Simulation summary

We ran HSE06 ΔSCF on r2SCAN+rVV10 geometries on an O atom (in C5H3F6O2; bonded to C, and to Si of the surface; accepting an H bond from O) of reacted hexafluoroacetylacetone (enol) (turned into C5H3F6O2 (with H from the slab, on Si)) on (100)-oriented Si0.5Ge0.5 in the 2×1 dimer reconstruction with one chemisorbed H at every dimer atom (0.82 nm⁻² coverage) (remark: not checked against measurements; one random arrangement of the alloy; other products may be lower) and found that its core-level O 1s binding-energy shift (relative to O bonded to C in gaseous Hhfac) is -1.93 eV.
When an O atom (in C5MoO5; bonded to C; one of 3 alike) of reacted Mo(CO)6 (split into C5MoO5 (on W) and CO (on W)) on bare (110)-oriented tungsten surface (0.88 nm⁻² coverage) is calculated with RPBE ΔSCF on r2SCAN+rVV10 geometries (remark: not checked against measurements; other products may be lower), the O 1s binding energy plus the adsorbate-free surface's work function, minus the 1s binding energy of O bonded to C in gaseous hexacarbonylmolybdenum is -2.65 eV.
We ran r2SCAN ΔSCF on an O atom (neighbours Ga at 1.86 Å (which has 4 O), Zn at 2.03 Å (3 O), In at 2.15 Å (6 O), Zn at 2.45 Å (5 O); 3.5 Å from the defect) at an O vacancy holding one H (charge -1; as H on metal; the missing O was bonded to 2 In and 2 Zn; nearest metals Zn at 1.8 Å, In at 2.0 Å, Zn at 2.3 Å, In at 2.7 Å and In at 3.7 Å) in amorphous InGaZnO_x (In/Ga/Zn molar ratio 5/1/6) (remark: not checked against measurements; a learned potential made the glass; it may ionize in a larger cell; metals trap two of the electrons, and in HSE06 such forms are almost never as stable as charge +1; without the cell's charged background, about 0.2 eV higher per unit of positive charge) and found that its O 1s XPS binding energy shift vs. the mean over O atoms in the defect-free film is -0.44 eV.
When an O atom (neighbours Ga at 1.80 Å (which has 4 O), Ga at 1.92 Å (5 O), In at 2.05 Å (6 O); 3.41 Å from the defect) at an O vacancy (charge +2; the missing O was bonded to 2 Ga and 1 Zn; nearest metals Ga at 2.3 Å, Zn at 2.6 Å, Ga at 3.0 Å, Ga at 3.4 Å and Zn at 3.4 Å) in a-InGaZnO4 is calculated with HSE06 ΔSCF on r2SCAN geometries (remark: not checked against measurements; a learned potential made the glass; without the cell's charged background, about 0.2 eV higher per unit of positive charge), the O 1s XPS binding energy shift vs. the mean over O atoms in the defect-free film is -0.39 eV.
We ran LAK ΔSCF on r2SCAN geometries on an O atom (neighbours Zn at 1.92 Å (which has 4 O), Zn at 1.92 Å (4 O), In at 2.24 Å (5 O), In at 2.44 Å (6 O)) in amorphous In-Zn-O with In:Zn = 1:1 (quenched sample no. 2, free of defects) (remark: not checked against measurements; a learned potential made the glass) and found that its O 1s XPS binding energy shift vs. the mean over O atoms in the defect-free film is 0.16 eV.
We ran HSE06 ΔSCF on r2SCAN geometries on an O atom (neighbours In at 2.06 Å (which has 5 O), In at 2.12 Å (5 O), In at 2.14 Å (5 O); 2.24 Å from the defect) at an O vacancy (charge +2; the missing O was bonded to 4 In; nearest metals In at 2.3 Å, In at 2.3 Å, In at 2.5 Å, In at 2.6 Å and Ga at 3.7 Å) in amorphous In-Ga-Zn oxide (In:Ga:Zn = 4:1:1) (remark: not checked against measurements; a learned potential made the glass; without the cell's charged background, about 0.2 eV higher per unit of positive charge) and found that its O 1s XPS binding energy shift vs. the mean over O atoms in the defect-free film is 0.12 eV.
When an O atom (neighbours In at 2.08 Å (which has 5 O), In at 2.08 Å (5 O), In at 2.13 Å (6 O)) in amorphous In-Ga oxide (In:Ga = 3:1) (defect-free, quenched sample 2) is calculated with HSE06 ΔSCF on r2SCAN geometries (remark: not checked against measurements; a learned potential made the glass), the O 1s XPS binding energy shift vs. the mean over O atoms in the defect-free film is 0.03 eV.
When an O atom (bonded to 1 Si at 1.60 Å and 1 Zr at 2.01 Å with an angle of 147°; 1.3 Å into the amorphous SiO2 from the interface) in a stack of monoclinic ZrO2(001) on amorphous SiO2 is calculated with HSE06 ΔSCF (remark: atoms' shifts narrowly missed their lab check; one small model of the interface; includes this model's interface dipole), the O 1s core-electron binding energy (CEBE) minus its mean inside the monoclinic ZrO2 is 0.08 eV.
We ran PBEsol ΔSCF on r2SCAN geometries on an O atom (bonded to 3 Hf at 2.01 to 2.25 Å; 2.8 Å from the defect's centre; 3.0 Å into the monoclinic HfO2(010) from the electrode's outer plane) at a Ti vacancy (in the electrode's outer plane) in a stack of monoclinic HfO2(010) between TiN(001) electrodes (remark: atoms' shifts narrowly missed their lab check; one small model of the interface; the stack has a lower, rebuilt form; the shift's zero is unsure by a few tenths of an eV) and found that its O 1s BE shift (zero at the mean line of defect-free monoclinic HfO2(010), 3–5.5 Å from the metal) is -1.03 eV, its initial-state part of the O 1s XPS chemical shift, measured from the mean line position 3–5.5 Å away from the metal in (010)-oriented monoclinic HfO2 with the defect absent is -1.01 eV and its O 1s final-state shift relative to the mean line of defect-free monoclinic HfO2(010) between 3 and 5.5 Å from the metal is -0.02 eV.
We ran r2SCAN ΔSCF on an O atom (neighbours Ga at 1.87 Å (which has 4 O), Ga at 1.89 Å (5 O), Ga at 1.89 Å (4 O); 3.48 Å from the defect) at an O vacancy holding two H (charge 0; as two H on metals; the missing O was bonded to 3 Ga; nearest metals Ga at 1.6 Å, Ga at 1.8 Å, Ga at 2.7 Å, Ga at 2.8 Å and Ga at 3.4 Å) in amorphous Ga2O3 (remark: not checked against measurements; a learned potential made the glass) and found that its O 1s XPS binding energy shift vs. the mean over O atoms in the defect-free film is 0.95 eV.
We ran HSE06 ΔSCF on an added O atom (bonded to 1 Si at 1.59 Å and 1 Hf at 2.06 Å with an angle of 98°; 0.6 Å into the amorphous SiO2 from the interface) at interstitial O (charge -2; 0.6 Å into the amorphous SiO2 from the interface) in a stack of orthorhombic HfO2(100) on amorphous SiO2 (remark: atoms' shifts narrowly missed their lab check; one small model of the interface; includes this model's interface dipole) and found that its core-level O 1s binding-energy shift (relative to the mean line inside the orthorhombic HfO2 without the defect) is -1.10 eV.
When an O atom (neighbours Ga at 1.89 Å (which has 5 O), Zn at 1.97 Å (4 O), In at 2.02 Å (4 O); 3.06 Å from the defect) at an O vacancy holding two H (charge 0; as two H on metals; the missing O was bonded to 2 In, 1 Ga and 1 Zn; nearest metals In at 1.6 Å, Ga at 1.8 Å, Zn at 2.7 Å, In at 3.3 Å and Ga at 3.8 Å) in amorphous In-Ga-Zn oxide (In:Ga:Zn = 1:3:2) is calculated with LAK ΔSCF on r2SCAN geometries (remark: not checked against measurements; a learned potential made the glass; the structure isn't a minimum in HSE06; includes a lasting rearrangement of the glass), the O 1s XPS binding energy shift vs. the mean over O atoms in the defect-free film is -0.44 eV.